With SevenNet-l3i5+D3(BJ) (machine-learned potential), we obtain for AuRhF4 (space group Cmmm) (remark: doubtful: it relaxed to a cell whose proportions differ from the given one's by over 8%) a heat of formation of -1.05 eV/atom.
Calculations on Rb3NaI8 (space group Cm) with DFT-r2SCAN yield a heat of formation of -1.25 eV/atom.
Calculations on Mg2Pb3S4Se (space group R3m) with DFT-r2SCAN yield a heat of formation of -0.90 eV/atom.
Calculations on orthorhombic K$_{2}$Li$_{2}$ZrTe$_{4}$ (space group C222) with r2SCAN+D3(BJ)-ATM yield a heat of formation of -1.19 eV/atom.